GGA-PBE run on Co7GeSi (space group P3m1), at 9 GPa finished: dilatation ΔV/V = -4.009 %
GGA-PBEsol run on GeLi2O5Ti (space group P4/nmm), 5 GPa finished: dilatation ΔV/V = -4.807 %
r²SCAN run on Ruddlesden-Popper strontium orthotitanate, 4 GPa finished: dilatation ΔV/V = -2.659 %
GGA-PBEsol run on LaRu3Pb2 (space group P6/mmm), at 3 GPa finished: dilatation ΔV/V = -2.085 %